vacancy-compensated Ho-doped Pca2₁ Hf0.5Zr0.5O2, Ho on 18.8% of cation sites and vacancies on 4.69% of O sites, stress-free, one quasi-random Hf13Zr13Ho6O61 cell, single domain, axis 1 the long one and 3 along the polarization as counted from fluorite by PBEsol (remark: not checked against measurements; the polar phase is strongly distorted; a more distorted form of the stress-free polar phase is lower; functionals disagree widely) => piezoelectric modulus d33 -0.5 pm/V, effective piezoelectric coefficient d33,f of a clamped film along c -0.32 pm/V
amorphous indium zinc oxide with an atomic In:Zn ratio of 1:2, In atom (bonded to 6 O; 3.98 Å from the defect) at an O vacancy holding one H (charge -1; as H on metal; the missing O was bonded to 5 Zn; nearest metals Zn at 1.8 Å, Zn at 1.9 Å, Zn at 2.1 Å, Zn at 2.2 Å and Zn at 2.3 Å) by LAK on r2SCAN geometries (remark: such values missed their lab check, which had only other elements; a learned potential made the glass; it may ionize in a larger cell; metals trap two of the electrons, and in HSE06 such forms are almost never as stable as charge +1) => ¹¹⁵In quadrupolar coupling constant C_Q 176 MHz